1. Cu2NbO3 (space group P4/nmm, tetragonal): r²SCAN density 6.88 g cm⁻³, energy relative to competing phases 356 meV per atom, atomization energy per atom 5.25 eV atom⁻¹, total DOS at the Fermi energy 0.08 per eV per atom
2. Ge2SiP4 (space group P-3m1, trigonal): r2SCAN+rVV10 density 3.61 g cm⁻³, energy relative to competing phases 140 meV per atom, atomization energy per atom 3.82 eV atom⁻¹, total DOS at the Fermi energy 0.06 per eV per atom